trigonal CrFeTe2(11-20) surface in P-3m1, film 6.0 angstroms in thickness; LDA; net magnetization 1.23 μB per atom
rhombohedral BaZrO2(11-20) surface in R3m, film 3.7 angstroms in thickness; RPBE; calculated band-gap energy 0.00 eV
tetragonal MgCu2ZrC2 in P4/mmm, neutral antisite magnesium on the zirconium sublattice (Mg_{Zr}), periodic cell with 24 atoms; GGA-PBE; mean radial shift ⟨Δr⟩ of the defect's first neighbours (negative if inward) 0.064 Å; max. displacement of host atoms 0.064 Å
TaAs in P-6m2, neutral B interstitial, 36-atom cell; GGA-PBEsol; N(E) within ~0.4 eV of E_F 0.242 states/eV per atom